## the aqueous cleavage of the Ge-H bond of GeH2(SiH3)-H (a cluster model of SiGe) by HF2⁻, 3 further explicit waters, etchant at 1 mol/L, direct path with no adduct
ωB97M-V/C-PCM//B3LYP-D4 results
remark: this method missed its lab check; the change with temperature is unreliable; ωB97M-V's barriers for Ge and SiGe are far above those from measured etch rates
base-10 logarithm of the per-bond Eyring rate in s⁻¹ at 80 °C and an etchant concentration of 1 mol L⁻¹: -8.1